According to rev-vdW-DF2, the reaction H2* + Cl* → HCl* + H* on Al/Ni-terminated NiAl(110) precovered with 8.5 Cl per nm² (0.94 nm² cell) (remark: this method missed its lab check on clean surfaces' barriers; the barrier may be too high, as the path starts above the reactants' lowest state; the layer rearranges into a higher form than its reference, and a lower one may exist) has a transition-state energy relative to the separately adsorbed reactants of 1.20 eV, a reverse activation barrier from the separately adsorbed products of 0.88 eV and a ΔEa,app (covered − clean), with gas-phase reference states of 1.22 eV.
According to a collision-limit estimate on r²SCAN-D4//PBE0-D3(BJ), the gas-phase reaction Sb(OiPr)3 → Sb(OiPr)2 + OiPr (remark: not checked against measurements) has an upper bound on log10(k∞/s⁻¹) at 200 °C of -13.7, an upper bound on log10(k∞/s⁻¹) at 300 °C of -7.8 and an upper bound on log10(k∞/s⁻¹) at 400 °C of -3.6.
According to PBEsol (partly with r²SCAN force constants) + T-matrix and Boltzmann transport, Sr on Si's site in 4H-SiC (P63mc) (4H polytype, quasi-cubic (k) Si site, charge -2, no free-carrier scattering, 1e20 defects/cm³, averaged over directions) (remark: the same calculation in r2SCAN missed its lab check on dopants that give free carriers; may not be converged in the phonon mesh; from a small supercell, whose images affect the defect strongly) has a lattice thermal conductivity at 300 K with defect scattering from the mass difference only of 194 W/(m K).
According to B2GP-PLYP-D3(BJ)//ωB97X-D3(BJ), gas-phase Mo(CO)2(NO) fragmentation yielding Mo(CO)2 and NO (remark: not checked against measurements; spin-contaminated; a ground state's spin is unsure) has a D_0 of 2.58 eV.
At the transition-state theory on rev-vdW-DF2//r²SCAN+rVV10 level, the reaction [C4H11O3P]* + Ru(tmm)(CO)3 → [C4H11O3P]Ru(tmm)(CO)2* + CO (Ru(tmm)(CO)3 = tricarbonyl(trimethylenemethane)ruthenium) at a full inhibitor layer of butylphosphonic acid (bound by BuPO3H2 + OH* → PC4H10O3* + H2O; 4.5 per nm²), less one molecule per cell, on hydroxylated monoclinic ZrO2(-111) with 4.5 bridging OH nm⁻² (1.33 nm² supercell, gas pressure 10 Pa) (remark: not checked against measurements; the reference layer relaxed to a lower form; with estimated vibrations) shows an Arrhenius activation energy for desorption of the gaseous product at 250 °C of 0.20 eV and a common logarithm of k_des in s⁻¹ for the volatile product at 250 °C of 10.1.
According to ωB97X-D3(BJ), the gas-phase abstraction pathway from SiH2I2 + Cl to SiHI2 + HCl has a bond length r(Si–H) (reactant 1, reacting bond) of 1.48 Å, a Mayer bond order of the reacting Si-H bond in the first reactant of 0.94 and a Hirshfeld charge of Si in the first reactant of 0.24 e.
At the r²SCAN+rVV10 level, 4-methylamino-3-penten-2-one adsorbed on bare Cu(111) (molecular adsorption, coverage 1.14 nm⁻²) (remark: this method missed its lab check) shows an electronic adsorption energy ΔE_ads, exothermic negative of -1.19 eV.
At the rev-vdW-DF2 level, the step Ir(CH2CHCHCH2)* + O* ⟶ CH2CHCHCH2O* + Ir* on the Ir(211) slab (remark: the saddle is only one stage's, and another may be higher; a much lower path may exist; DFT didn't follow the whole path) shows an Ir-C separation at the saddle point for the dissociating bond of 2.09 Å, a carbon-oxygen distance in the activated complex (bond being formed) of 2.09 Å, a magnitude of the TS imaginary frequency with the slab atoms held fixed of 377 cm^-1, a Q_ads^TS (Bader, net) of -0.66 e and a ZPE correction to Ea,fwd of -0.04 eV.
At the PBE0-D3(BJ)//ωB97X-D3(BJ) level, the homogeneous gas-phase silylation step SiH(CH3)3 + Si2H6 → CH3SiH(CH3)SiH3 + SiH3CH3 (remark: not checked against measurements) shows an enthalpy change from reactants to products at 298 K of 6.1 kJ/mol.
According to r²SCAN+rVV10, the etch step (*Si)2(*SiH)SiH + H(g) → (*Si)2SiH2 + *SiH• (H• breaking the Si-Si dimer bond; biaxially strained by -2%) on Si(100)-(2×1), with one H on each dimer atom (1.14 nm² cell) has a Δμ⊥ per cell (initial surface → adsorbed products, outward positive) of 0.00 e Å.
According to a mean-field microkinetic model on optB88-vdW//rev-vdW-DF2 (worse than guessing on published processes), thermal ALD of Rh on the Rh(111) surface from cyclopentadienylrhodium dicarbonyl and N2O (doses: 10 Pa for 2 s then 100 Pa for 10 s, with 5 s purges) (remark: this model missed its lab check; the model has no sink for the precursor's carbon, so any that stays limits growth; self-limited growth, with solid C favoured) has a net Rh gain per ALD cycle at a substrate temperature of 200 °C of 6.0 atoms/nm².
At the rev-vdW-DF2 level, C–N bond scission in CN* to give C* + N* on Ru(0001) at a precoverage of 5.9 N nm⁻² (supercell area of 1.02 nm²) shows a C-N separation at the saddle point for the dissociating bond of 1.89 Å, a magnitude of the TS imaginary frequency with the slab atoms held fixed of 537 cm^-1, a Q_ads^TS (Bader, net) of -1.02 e and a ZPE correction to Ea,fwd of -0.06 eV.
At the ωB97M-V//r²SCAN+rVV10 level, the reaction O-[C4H12NSi]* + HfCp2Cl2 → O-Hf(C5H5)2Cl* + [C4H12NSi]Cl (HfCp2Cl2 = dichlorobis(cyclopentadienyl)hafnium) at a full inhibitor layer of bis(dimethylamino)dimethylsilane (bound by SiMe2(NMe2)2 + H* → SiC4H12N* + C2H7N; 1.7 per nm²), less one molecule per cell, on amorphous HfO2 with 6.7 OH per nm² (1.19 nm² cell) (remark: not checked against measurements; one patch of a glass that a learned potential made) shows a reaction energy from the separated reactants to the adsorbed products of 0.56 eV and an overall reaction energy, separated reactants to separated products of 0.74 eV.
According to transition-state theory on optB88-vdW//r²SCAN+rVV10, the reaction [C5HF6O2]* + Ru(tmm)(CO)3 → [C5HF6O2]Ru(tmm)(CO)2* + CO (Ru(tmm)(CO)3 = tricarbonyl(trimethylenemethane)ruthenium) at a full inhibitor layer of hexafluoroacetylacetone (enol) (bound by Hhfac + NH2* → C5HO2F6* + NH3; 1.7 per nm²) on non-crystalline Si3N4 with 4.3 surface NH2 and 4.3 surface NH per square nanometer (1.16 nm² supercell, gas pressure 10 Pa) (remark: not checked against measurements; its edge-sharing tetrahedra may be unusually reactive; one patch of a glass that a learned potential made; the slab has a lower form; with estimated vibrations) has an Arrhenius Ea of the reaction from the adsorbed state at 250 °C of 2.03 eV, a log10 of the rate constant from the adsorbed state in s⁻¹ at 250 °C of -6.1, a common logarithm of the rate coefficient for the reverse process (per second) at 250 °C of 9.9 and a log10 of the reaction probability at 250 °C of -18.1.
According to PBE0-D3(BJ), gaseous Al(CH2CHCH2)Cl2 has an Al-C bond length (central atom to ligand) of 1.942 Å, an Al-Cl bond length (central atom to ligand) of 2.092 Å, a q(Al) from IAO population analysis, central atom of 1.06 e and a Bader partial charge on the central aluminum atom of 2.37 e.
At the ωB97M-V//ωB97X-D3(BJ) level, the gas-phase DI channel e⁻ + GeCl2I2 → 2e⁻ + GeClI2⁺ + Cl (remark: not checked against measurements) shows a thermochemical threshold Eth(0 K) of 11.46 eV.
According to LC-ωPBE-D3(BJ)/SMD//B3LYP-D4, H2PO4⁻-promoted hydrolytic scission of the Si–N bond of the Si3N4 model cluster Si(NHSiH3)3-NH2 in water (microsolvated by 3 extra waters, 1 mol/L etchant, associative route) (remark: this method missed its lab check) has a Gibbs free energy of the reactant complex relative to the separated reactants at 25 °C of 11.7 kJ/mol, a Gibbs free energy of the first transition state (Si-O bond formation and H transfer) relative to the separated reactants at 25 °C of 39.5 kJ/mol, a Gibbs free energy of the intermediate (adduct) relative to the separated reactants at 25 °C of 3.3 kJ/mol and a G_rel of the product complex (25 °C, reference: infinitely separated reactants) of -54.2 kJ/mol.
At the DFT (LDA) level, zincblende Al0.75Sc0.25N with 12.5% Hf and 4.17% charge-compensating vacancies on the cation sublattice (stress-free, Al28Sc12Hf6N48 SQS supercell, one configuration) (remark: not checked against measurements) shows a lattice constant a of 4.541 Å.
According to HSE06 on r²SCAN geometries, a Ga atom (bonded to 4 O; 3.96 Å from the defect) at an O vacancy (charge +2; the missing O was bonded to 2 In, 1 Ga and 1 Zn; nearest metals Ga at 2.1 Å, In at 2.4 Å, In at 2.5 Å, Zn at 2.7 Å and In at 3.0 Å) in amorphous oxide with a metal composition of In:Ga:Zn = 4:2:3 (remark: such values missed their lab check; a learned potential made the glass) has a ⁷¹Ga C_Q of 16.3 MHz.
According to PBEsol on r²SCAN geometries, the Co interstitial in titanium aluminum nitride Ti2AlN (No. 194) (remark: not checked against measurements) has a dissolution energy of Co, referenced to bulk Co of 1.27 eV.
According to r²SCAN+rVV10, the reaction Si-O + H2 → Si-H + H-O of one molecule with one Si-O bond in amorphous SiO2 containing one OH for every six silicon atoms (simulated as Si36O75H6) (in the transition-state structure for one 1.64 Å bond of the attacked SiO4 unit, selected for a low-energy TS, the leaving O bridging 2 Si at an angle of 120°) (remark: the glass is a bond-switching model) has a ν_imag (rest of the glass frozen) of 1080 cm^-1, a distance of the departing oxygen atom from the attacked silicon atom of 1.93 Å, a distance between the attacked Si and the attacking H of the molecule of 1.65 Å, a distance d(H–H) between the molecule's attacking atom and the atom being transferred of 0.99 Å and a r(leaving O···transferred H) of 1.25 Å.
According to CCSD(T)//ωB97X-D3(BJ), the protolytic elimination of HF from GaF3 + HI to form GaF2I in the gas phase has an enthalpy change from reactants to products at 298 K of -50.3 kJ/mol.
According to HSE06 on r²SCAN geometries, an O atom (bonded to 2 Ga and 1 Zn at 1.83 to 1.86 Å) in low-density amorphous InGaZnO4 (5.53 g/cm³) (non-defective cell, melt-quench realization 8) (remark: such values missed their lab check; a learned potential made the glass) has a C_Q (e²qQ/h) of ¹⁷O of 5.06 MHz.
At the LDA on r²SCAN+rVV10 geometries level, a free-standing brookite TiO2 nanosheet with (001) faces and 3 cation layers (pristine surface, indexed using lattice parameters 9.2, 5.4 and 5.1 Å) (remark: not checked against measurements; these methods wrongly put other TiO2 phases below rutile) shows an excess energy of the underlying bulk polymorph over bulk rutile (P42/mnm) of -31.7 meV per cation.